DFT results

compound  symmetry  method  result
CsGa3I8  C2/m  r²SCAN+rVV10  field gradient Vzz (Cs) 6.35 ×10²¹ V/m²; field gradient's asymmetry (Cs) 0.92; quadrupole coupling size (Cs) 0.526 MHz; highest NQR line (Cs) 0.103 MHz
HLuO2  P2_1/m  r2SCAN  field gradient Vzz (Lu) -4.51 ×10²¹ V/m²; field gradient's asymmetry (Lu) 0.09; quadrupole coupling size (Lu) 381 MHz; highest NQR line (Lu) 81.5 MHz; field gradient Vzz (H) 4.48 ×10²¹ V/m²; field gradient's asymmetry (H) 0.00